{"compound": "AlCaF6", "space_group": "Fm-3m", "method": "vdW-DF-cx", "ΔE_f [eV per atom]": -3.20}
{"compound": "GaKSi", "space_group": "P-6m2", "method": "r²SCAN", "ΔE_f [eV per atom]": -0.19}
{"compound": "NiAs-type IrSn", "space_group": "P63/mmc", "system": "at 6 GPa", "method": "optB86b-vdW", "near-Fermi-level density of states (DOS, window half-width ≈ 0.2 eV) [states/eV per atom]": 0.372, "mean Fermi speed [10⁵ m/s]": 8.122}
{"compound": "AlGa3P2Bi2", "space_group": "C2", "method": "HSE", "average bond length from Al to its 2 closest atoms [Å]": 2.391, "average bond length from Ga to its 2 closest atoms [Å]": 2.399}
{"compound": "Ga2Sc", "space_group": "P6/mmm", "method": "HSE", "remark": "without LO-TO splitting", "maximum zone-center phonon frequency (no LO-TO splitting) [1/cm]": 236}
{"compound": "Mn3Cd2SSe4", "space_group": "R3m", "method": "GGA-PBEsol", "remark": "not the ground state", "calculated band gap E_g [eV]": 0.00}
{"compound": "Zn4Cd3Se7", "space_group": "R3m", "system": "-1% equibiaxial strain in (0001)", "method": "GGA-PBEsol", "V/N [Å3/atom]": 24.4}
{"compound": "Sn4S5Se3", "space_group": "Pm", "method": "rVV10", "remark": "without LO-TO splitting", "maximum zone-center phonon frequency (no LO-TO splitting) [1/cm]": 305}